- amorphous InGaZnO4 (cooled at 270 K/ps), Zn atom (bonded to 4 O at 1.94 to 2.00 Å), defect-free, quenched sample 4: r2SCAN with semicore states (remark: such values missed their lab check; a learned potential made the glass) C_Q(⁶⁷Zn) -12.5 MHz
- quartz (O2Si) [P3221], interstitial H atom complexed with a Hf-on-Si substitution, μ_tot(q = 0) = 1 μB, μ_tot(q = -1) = 0 μB, q = 0 in a metastable atomic configuration: HSE06 hybrid DFT (remark: one charge is never the lowest (negative U); one vibration describes it poorly; such barriers missed their lab check, and real ones can be far lower) classical electron capture barrier at charge 0 from the configuration coordinate diagram 0.15 eV, electron capture barrier from Marcus theory (initial charge state 0) 0.15 eV, hole capture barrier Eb (classical, CCD, initial charge state q = -1) 1.35 eV, hole capture barrier from Marcus theory (initial charge state -1) 0.17 eV